F on N's site with added H near the interface of Si3N4 on the polar faces of GaN, 6.1 Å from the Si$_3$N$_4$/Ga-face GaN(0001) interface (interface 1), on the GaN side by r²SCAN (remark: one site in one model; not checked against measurements) → E$_b$ (>0 bound) vs. interstitial H at 4.9 Å in GaN, E$_F$ = E$_{VBM}$(GaN) -0.62 eV, E$_b$ (positive = bound) vs. H_i at 4.9 Å depth in GaN, E$_F$ = (E$_V$ + E$_C$)/2 of GaN -0.36 eV, H binding energy, interstitial reference 4.9 Å into the GaN (positive = bound), n-type limit with E$_F$ at the GaN CBM 1.31 eV